Computed values

CCSD(T)//ωB97X-D3(BJ) run on dipolar dissociation (DD) channel e⁻ + ScH3 → H⁻ + [ScH2]⁺ + e⁻ (gas phase) (remark: not checked against measurements; a ground state's spin is unsure) finished: thermochemical threshold energy at 0 K = 9.09 eV
ωB97M-V//ωB97X-D3(BJ) run on gas-phase dissociative ionization e⁻ + IrCp(N2) → IrCp + N2⁺ + 2 e⁻ (remark: not checked against measurements) finished: thermochemical threshold energy at 0 K = 17.33 eV
r2SCAN-D4//ωB97X-D3(BJ) run on the gas-phase dissociative ionization e⁻ + Mg(tBu)Cl → MgCl⁺ + tBu + 2 e⁻ (remark: not checked against measurements) finished: thermochemical threshold energy at 0 K = 9.47 eV
B2GP-PLYP-D3(BJ)//ωB97X-D3(BJ) run on dissociative electron ionisation of an isolated CF3CF2CHF2 molecule giving neutral CF3CF2CHF, F⁺ and 2 outgoing electrons, parent molecule: 1,1,1,2,2,3,3-heptafluoropropane (remark: this method's mean absolute error is over its lab check's limit) finished: thermochemical threshold energy at 0 K = 22.25 eV
r2SCAN-D4//ωB97X-D3(BJ) run on dipolar dissociation (DD) channel e⁻ + NClBr → Br⁻ + [NCl]⁺ + e⁻ (gas phase) (remark: not checked against measurements) finished: thermochemical threshold energy at 0 K = 9.22 eV
ωB97M-V//ωB97X-D3(BJ) run on dissociative electron ionisation of an isolated ClOF molecule giving neutral ClO, F⁺ and 2 outgoing electrons (remark: not checked against measurements) finished: thermochemical threshold energy at 0 K = 18.96 eV
CCSD(T)//ωB97X-D3(BJ) run on the gas-phase dissociative ionization e⁻ + CHFBr → CHBr + F⁺ + 2 e⁻ (remark: not checked against measurements; a ground state's spin is unsure; spin-contaminated) finished: thermochemical threshold energy at 0 K = 22.09 eV
ωB97M-V//ωB97X-D3(BJ) run on gas-phase dissociative electron attachment e⁻ + SeMe(CF3) → Se(CF3)⁻ + CH3 (remark: not checked against measurements) finished: thermochemical threshold energy at 0 K = -0.10 eV
B2GP-PLYP-D3(BJ)//ωB97X-D3(BJ) run on gas-phase dissociative electron attachment e⁻ + SnEt2Cl2 → SnEt2Cl + Cl⁻ (remark: not checked against measurements) finished: thermochemical threshold energy at 0 K = 0.53 eV
PBE0-D3(BJ)//ωB97X-D3(BJ) run on gas-phase dissociative ionization e⁻ + InMe3(NH3) → InMe3 + NH3⁺ + 2 e⁻ (remark: not checked against measurements) finished: thermochemical threshold energy at 0 K = 10.63 eV
PBE0-D3(BJ)//ωB97X-D3(BJ) run on the gas-phase dissociative ionization e⁻ + RhOF2 → RhF2 + O⁺ + 2 e⁻ (remark: not checked against measurements) finished: thermochemical threshold energy at 0 K = 16.85 eV
ωB97M-V//ωB97X-D3(BJ) run on the gas-phase dissociative ionization e⁻ + In(OH)3 → In(OH)2⁺ + OH + 2 e⁻ (remark: not checked against measurements) finished: thermochemical threshold energy at 0 K = 11.21 eV
B2GP-PLYP-D3(BJ)//ωB97X-D3(BJ) run on gas-phase ion-pair formation e⁻ + Ni(EtCp)(OH) → Ni(OH)⁺ + EtCp⁻ + e⁻ (remark: not checked against measurements) finished: thermochemical threshold energy at 0 K = 10.13 eV
B2GP-PLYP-D3(BJ)//ωB97X-D3(BJ) run on gas-phase dissociative electron attachment e⁻ + Ru(C6H6)(chd) → Ru(chd)⁻ + C6H6, chd: 1,3-cyclohexadiene (remark: not checked against measurements) finished: thermochemical threshold energy at 0 K = 3.11 eV
B2GP-PLYP-D3(BJ)//ωB97X-D3(BJ) run on electron-attachment-induced fragmentation of vapor-phase CF2Cl into CFCl⁻ and neutral F (remark: not checked against measurements) finished: thermochemical threshold energy at 0 K = 2.91 eV
ωB97M-V//ωB97X-D3(BJ) run on gas-phase dissociative ionization e⁻ + AlMe2(dmp) → AlMe2 + dmp⁺ (rearranged) + 2 e⁻, dmp: 3-dimethylaminopropyl (remark: not checked against measurements) finished: thermochemical threshold energy at 0 K = 9.42 eV